DFT-LDA gives BaPt₄Cd intermetallic [No. 216] (remark: without LO-TO splitting) an ω_max(Γ) of 217 cm⁻¹.
PET-OMat-S (machine-learned potential) predicts that zinc-blende BeS [F-43m] (-1% uniaxial strain along [001]) (remark: without LO-TO splitting) has an ω_max(Γ) of 560 cm⁻¹.